DFT results

a-HfO<sub>2</sub> with a surface OH coverage of 6.7 per nm², reaction C6H15Si* + H2O → C6H16OSi + H* at a full inhibitor layer of butyl(dimethylamino)dimethylsilane (bound by SiMe2(nBu)(NMe2) + H* → SiC6H15* + C2H7N; 2.5 per nm²), 1.19 nm² periodic slab model | r2SCAN+rVV10 (remark: one patch of a glass that a learned potential made; the saddle may be that of another motion) | Si–O separation at the saddle point for the bond that forms: 1.84 Å | H–O separation at the saddle point for the bond that forms: 0.97 Å | d<sub>TS</sub>(O–H) of the bond cleaved in the reaction: 2.08 Å | d<sub>TS</sub>(Si–O) of the bond cleaved in the reaction: 1.96 Å | minimum possible magnitude of the transition state's imaginary frequency: 60 cm⁻¹
methylated amorphous SiO<sub>2</sub> as a model for SiOCH, with 2.8 Si–CH<sub>3</sub> nm⁻² and 1.4 OH nm⁻², reaction O-[C3H9Si]* + Si(NCO)4 → O-Si(NCO)3* + [C3H9Si]NCO at a full inhibitor layer of (dimethylamino)trimethylsilane (bound by SiMe3(NMe2) + H* → SiC3H9* + C2H7N; 0.7 per nm²), surface cell area 1.45 nm², p = 10 Pa | transition-state theory on rev-vdW-DF2//r2SCAN+rVV10 (remark: not checked against measurements; one patch of a glass that a learned potential made; the slab may have a lower form; with estimated vibrations) | base-10 logarithm of the per-site net rate in s⁻¹ at 150 °C, assuming no competing reactions: -23.4 | base-10 logarithm of the per-site net rate in s⁻¹ at 250 °C, assuming no competing reactions: -19.4 | base-10 logarithm of the per-site net rate in s⁻¹ at 350 °C, assuming no competing reactions: -16.7